Computed values

vacuum-separated HfO2 (001) slab containing 6 cation layers and constructed from the monoclinic structure (space group P21/c), with 2 HCl taken up on each face per 26 Å² cell by one-shot HSE06 on r²SCAN+rVV10 orbitals and geometries (remark: not checked against measurements) → surface energy (mean of both faces, relative to the crystal and free HCl at 0 K) -0.02 J/m2, relative energy (references: bulk monoclinic P21/c and free HCl, 0 K) -5.6 meV per cation, ΔE per adsorbed HCl with respect to the clean film (negative when adsorption is favored) -1.347 eV
freestanding Hf0.5Zr0.5O2 membrane with (010) faces and 6 cation layers, derived from the polar oIII polymorph (Pca2_1), polar axis c, Hf and Zr in alternate planes, with 2 HF taken up on each face per 27 Å² cell by one-shot HSE06 on r²SCAN+rVV10 orbitals and geometries (remark: not checked against measurements) → surface energy (mean of both faces, relative to the crystal and free HF at 0 K) -0.83 J/m2, relative energy (references: bulk monoclinic P21/c and free HF, 0 K) -164.4 meV per cation, relative energy of the parent bulk polymorph, referenced to bulk monoclinic P21/c 66.1 meV per cation, ΔE per adsorbed HF with respect to the clean film (negative when adsorption is favored) -2.211 eV
vacuum-separated ZrO2 (110) slab containing 6 cation planes and constructed from the tetragonal structure (space group P42/nmc), indexed on a 3.6 × 3.6 × 5.2 Å cell, 1×2 cell, bare, held to its symmetry by PBEsol on r²SCAN+rVV10 geometries (remark: not checked against measurements; keeps its phase only while its symmetry is held) → surface energy (mean of both faces) 1.69 J/m2, E − E(bulk monoclinic P21/c) 542.3 meV per cation, absolute electrostatic potential energy difference between the vacuum regions on either side of the slab 0.00 eV